[r2SCAN meta-GGA] SrCu2Ge2 [I4/mmm]: reflectance (450 nm) = 43 %, reflectance (550 nm) = 39 %, reflectance (633 nm) = 34 %, reflectance (650 nm) = 33 %
[r2SCAN meta-GGA] LaAu2Ge [P63/mmc]: reflectance (450 nm) = 47 %, reflectance (550 nm) = 47 %, reflectance (633 nm) = 49 %, reflectance (650 nm) = 50 %
[r2SCAN meta-GGA] Y4RuAl12 [Im-3m]: reflectance (450 nm) = 55 %, reflectance (550 nm) = 56 %, reflectance (633 nm) = 54 %, reflectance (650 nm) = 55 %
[r2SCAN meta-GGA] IrCu2 [C2/m]: reflectance (450 nm) = 61 %, reflectance (550 nm) = 61 %, reflectance (633 nm) = 61 %, reflectance (650 nm) = 62 %
[r2SCAN meta-GGA] La3PdCu2In3 [P-62m]: reflectance (450 nm) = 52 %, reflectance (550 nm) = 58 %, reflectance (633 nm) = 54 %, reflectance (650 nm) = 54 %
[r2SCAN meta-GGA] ScPd9In2 [P4/mmm]: reflectance (450 nm) = 63 %, reflectance (550 nm) = 64 %, reflectance (633 nm) = 56 %, reflectance (650 nm) = 56 %
[r2SCAN meta-GGA] SrFe4Al8 [I4/mmm]: reflectance (450 nm) = 52 %, reflectance (550 nm) = 48 %, reflectance (633 nm) = 49 %, reflectance (650 nm) = 50 %
[r2SCAN meta-GGA] HfCuGeAs [P4/nmm]: reflectance (450 nm) = 48 %, reflectance (550 nm) = 48 %, reflectance (633 nm) = 46 %, reflectance (650 nm) = 47 %
[r2SCAN meta-GGA] MgAg4 [Immm]: reflectance (450 nm) = 78 %, reflectance (550 nm) = 85 %, reflectance (633 nm) = 91 %, reflectance (650 nm) = 92 %
[r2SCAN meta-GGA] Sc2Pd8Si [Immm]: reflectance (450 nm) = 53 %, reflectance (550 nm) = 51 %, reflectance (633 nm) = 52 %, reflectance (650 nm) = 52 %
[r2SCAN meta-GGA] Sr2PdPt3Ge4 [P-4m2]: reflectance (450 nm) = 46 %, reflectance (550 nm) = 62 %, reflectance (633 nm) = 69 %, reflectance (650 nm) = 70 %
[r2SCAN meta-GGA] La3Mg3IrPd2 [P-62m]: reflectance (450 nm) = 46 %, reflectance (550 nm) = 47 %, reflectance (633 nm) = 61 %, reflectance (650 nm) = 63 %
[r2SCAN meta-GGA] Zr4CoSi [P4/mcc]: reflectance (450 nm) = 52 %, reflectance (550 nm) = 54 %, reflectance (633 nm) = 57 %, reflectance (650 nm) = 58 %
[r2SCAN meta-GGA] CaGa2Al2 [I4/mmm]: reflectance (450 nm) = 57 %, reflectance (550 nm) = 61 %, reflectance (633 nm) = 53 %, reflectance (650 nm) = 51 %
[r2SCAN meta-GGA] TiMnIr2 [P4/mmm]: reflectance (450 nm) = 61 %, reflectance (550 nm) = 60 %, reflectance (633 nm) = 58 %, reflectance (650 nm) = 58 %
[r2SCAN meta-GGA] Mg16GaAl12 [I-43m]: reflectance (450 nm) = 86 %, reflectance (550 nm) = 86 %, reflectance (633 nm) = 85 %, reflectance (650 nm) = 85 %